Calculated properties

At the ωB97M-V/C-PCM//B3LYP-D4 level, the aqueous-phase H2O2 oxidation of the Si(OH)3-Si(SiH3)3 cluster model of Si at its Si-Si bond (microsolvated by 3 additional H2O, c(etchant) = 1 mol/L, oxidation in multiple steps) (remark: this method missed its lab check) shows a largest free energy barrier at 25 °C measured from the reactants or any preceding minimum of 100.1 kJ mol⁻¹ and a log10 of the pseudo-first-order Eyring rate constant per bond in s⁻¹ at 25 °C and 1 mol/L etchant of -4.7. At the PBE0-D3(BJ)/SMD//B3LYP-D4 level, aqueous Al-N scission with OH⁻ as the etching species (Al(NH2)2(NH3)-NHAl(NH2)2(NH3) cluster for AlN) (3 extra explicit H2O, [etchant] = 1 M, hydrolysis pathway) (remark: this method missed its lab check; a structure keeps a stray imaginary mode; the metal has fewer neighbors than in many solids, so may react far more easily than its film; the metal may hold too few waters; ωB97M-V's barriers on metals are below measured ones; forms with a further bridge, which can be much lower, were left out) shows a largest free energy barrier at 25 °C measured from the reactants or any preceding minimum of 34.2 kJ mol⁻¹ and a log10 of the pseudo-first-order Eyring rate constant per bond in s⁻¹ at 25 °C and 1 mol/L etchant of 6.8. According to ωB97M-V/C-PCM//B3LYP-D4, the Si-Si bond rupture of SiF2-Si under attack by water (with help from NH3) in aqueous solution, on an edge of a ten-atom cage of silicon with H caps, as on a (100) face (cluster model) (3 additional explicit water molecules, 1 M etchant, associative mechanism) (remark: this method missed its lab check) has a largest free energy barrier at 25 °C measured from the reactants or any preceding minimum of 33.9 kJ mol⁻¹ and a log10 of the pseudo-first-order Eyring rate constant per bond in s⁻¹ at 25 °C and 1 mol/L etchant of 6.8. At the PBE0-D3(BJ)/SMD//B3LYP-D4 level, H2O2/HCl oxidation of the Si-Si bond in SiH(OSiH3)(SiH3)-SiH3, a cluster model of the native oxide on silicon, in water (3 additional explicit water molecules, 1 M preassociated etchant, single-step oxidation) (remark: this method missed its lab check) shows a largest free energy barrier at 25 °C measured from the reactants or any preceding minimum of 107.1 kJ mol⁻¹ and a log10 k (Eyring, per bond, k in s⁻¹, 25 °C, 1 M preassociated etchant) of -6.0. At the LC-ωPBE-D3(BJ)/SMD//B3LYP-D4 level, acid hydrolysis of the Si–C bond in the low-k organosilicate cluster model Si(OH)3-CH3 by aqueous H3O⁺ (no further explicit waters, etchant at 1 mol/L, direct path with no adduct) (remark: this method missed its lab check; a structure keeps a stray imaginary mode; with so few waters the barrier may be far off) shows a largest free energy barrier at 25 °C measured from the reactants or any preceding minimum of 129.2 kJ mol⁻¹ and a log10 of the pseudo-first-order Eyring rate constant per bond in s⁻¹ at 25 °C and 1 mol/L etchant of -9.8. At the r2SCAN-D4/SMD//B3LYP-D4 level, the aqueous cleavage of the Ge-Si bond of GeH(SiH3)(OH)-SiH3 (a cluster model of SiGe) by acid hydrolysis with H3O⁺ (3 further explicit waters, etchant at 1 mol/L, an alternative to the lowest path found, dissociative path) (remark: this method missed its lab check; rough, as a constrained structure stands in for a saddle; probably too high, as the hydronium must stay beside the bond; ωB97M-V's barriers for Ge and SiGe are far above those from measured etch rates) shows a largest free energy barrier at 25 °C measured from the reactants or any preceding minimum of 182.4 kJ mol⁻¹. At the ωB97M-V/C-PCM//B3LYP-D4 level, the aqueous cleavage of the Ge-O bond of Ge(OGeH3)2(OH)-OGeH3 (a cluster model of GeO2) by H3PO4 (3 further explicit waters, etchant at 1 mol/L, associative path) (remark: this method missed its lab check) shows a largest free energy barrier at 25 °C measured from the reactants or any preceding minimum of 45.6 kJ mol⁻¹ and a log10 of the pseudo-first-order Eyring rate constant per bond in s⁻¹ at 25 °C and 1 mol/L etchant of 4.8. According to PBE0-D3(BJ)/SMD//B3LYP-D4, the aqueous Ge(SiH3)(OH)F-SiH3 + F⁻ reaction (Ge–Si cleavage, SiGe cluster model) (with 3 extra explicit water molecules and 1 M etchant, via an associative route other than the lowest route identified) (remark: this method missed its lab check; rough, as a constrained structure stands in for a saddle; ωB97M-V's barriers for Ge and SiGe are far above those from measured etch rates) has a largest free energy barrier at 25 °C measured from the reactants or any preceding minimum of 133.8 kJ mol⁻¹. According to r2SCAN-D4/SMD//B3LYP-D4, the reaction of H3O⁺(aq) with the GeO2 model cluster Ge(OGeH3)2(OH)-OGeH3 that hydrolyzes the Ge–O bond (3 additional explicit water molecules, 1 M etchant, associative mechanism) (remark: this method missed its lab check; probably too high, as the hydronium must stay beside the bond) has a largest free energy barrier at 25 °C measured from the reactants or any preceding minimum of 39.3 kJ mol⁻¹ and a log10 of the pseudo-first-order Eyring rate constant per bond in s⁻¹ at 25 °C and 1 mol/L etchant of 5.9. According to ωB97M-V/SMD//B3LYP-D4, the F⁻-induced scission of the Ge–O bond of GeF3-OSi(OH)3 (a model cluster for Ge silicate) in water (with 3 extra explicit water molecules and 1 M etchant, via an associative route other than the lowest route identified) (remark: this method missed its lab check; rough, as a constrained structure stands in for a saddle) has a largest free energy barrier at 25 °C measured from the reactants or any preceding minimum of 38.0 kJ mol⁻¹. According to DLPNO-CCSD(T)/CBS//B3LYP-D4 plus ωB97M-V/SMD solvation, the wet-etch step in which aqueous H3O⁺ cleaves the Si-Si bond of the Si cluster model SiH2(OH)-SiH3 by acid hydrolysis (extra explicit H2O: 3, etchant: 1 mol/L, pathway: direct, no adduct) (remark: this method missed its lab check; probably too high, as the hydronium must stay beside the bond) has a largest free energy barrier at 25 °C measured from the reactants or any preceding minimum of 163.3 kJ mol⁻¹ and a log10 of the pseudo-first-order Eyring rate constant per bond in s⁻¹ at 25 °C and 1 mol/L etchant of -15.8. At the PBE0-D3(BJ)/SMD//B3LYP-D4 level, the Si-O bond-breaking step in wet etching of SiO2 (modeled by the Si(OSiH3)F2-OSiH3 cluster) by liquid water (associative mechanism, in pure water, 6 extra water molecules treated explicitly) (remark: this method missed its lab check) shows a largest free energy barrier at 25 °C measured from the reactants or any preceding minimum of 45.1 kJ mol⁻¹ and a log10 k (Eyring, per bond, k in s⁻¹, 25 °C, pure water) of 4.9. At the PBE0-D3(BJ)/SMD//B3LYP-D4 level, the aqueous cleavage of the Si-Si bond of Si(OH)2-Si on an edge of a ten-atom cage cut from silicon and capped with H, as on a (100) face (a cluster model of silicon) by HF2⁻ with NH4⁺ (3 further explicit waters, etchant at 1 mol/L, its parts already together, associative path) (remark: this method missed its lab check) shows a largest free energy barrier at 25 °C measured from the reactants or any preceding minimum of 55.0 kJ mol⁻¹ and a log10 k (Eyring, per bond, k in s⁻¹, 25 °C, 1 M preassociated etchant) of 3.2. According to ωB97M-V/SMD//B3LYP-D4, the aqueous cleavage of the Hf-O bond of HfF3-OSi(OH)3 (a cluster model of a silicate of Hf) by HF with H3O⁺ (3 further explicit waters, etchant at 1 mol/L, its parts already together, an alternative to the lowest path found, a path on which the metal first binds the new group) (remark: this method missed its lab check; the metal has fewer neighbors than in many solids, so may react far more easily than its film; the metal may hold too few waters; ωB97M-V's barriers on metals are below measured ones; forms with a further bridge, which can be much lower, were left out) has a largest free energy barrier at 25 °C measured from the reactants or any preceding minimum of 30.6 kJ mol⁻¹. According to LC-ωPBE-D3(BJ)/SMD//B3LYP-D4, the aqueous Zn–S oxidation reaction between H2O2 and the Zn(OH)(H2O)2–SH molecular cluster model of ZnS (3 addl. explicit H2O, 1 M etchant, alt. path (not lowest found), stepwise oxidation) (remark: this method missed its lab check; the metal has fewer neighbors than in many solids, so may react far more easily than its film; the metal may hold too few waters; ωB97M-V's barriers on metals are below measured ones) has a largest free energy barrier at 25 °C measured from the reactants or any preceding minimum of 149.3 kJ mol⁻¹. At the ωB97M-V/SMD//B3LYP-D4 level, the aqueous cleavage of the Ge-O bond of Ge(OH)F2-OSiH3 (a cluster model of SiGe's oxide) by H3PO4 (3 further explicit waters, etchant at 1 mol/L, an alternative to the lowest path found, associative path) (remark: this method missed its lab check) shows a largest free energy barrier at 25 °C measured from the reactants or any preceding minimum of 44.8 kJ mol⁻¹.